{"compound": "4H-carborundum", "system": "Fe substituting for C (Fe(C)), 4H polytype, quasi-cubic (k) C site, q = +1, 1 unpaired electron, Fe relaxed off-site into an interstitial-plus-vacancy-like configuration", "method": "DFT-PBEsol", "remark": "from a small supercell, whose images affect the defect strongly", "d(Fe–Si) for the nearest Si atom among the neighbours of Fe and of its original site [angstrom]": 2.10, "Fe–Si stretching force constant for the nearest Si among the neighbors of Fe and of its initial site [eV/Å²]": 14.8, "Fe–Si distance for the 2nd nearest Si atom among the neighbors of Fe and of its initial site [angstrom]": 2.11, "spring constant for stretching between iron and the 2nd closest silicon atom adjacent to it or to its initial position [eV/Å²]": 13.9, "d(Fe–Si) for the 3rd closest Si neighboring Fe or its starting site [angstrom]": 2.11, "Fe–Si stretching force constant for the 3rd nearest Si among the neighbors of Fe and of its initial site [eV/Å²]": 12.9}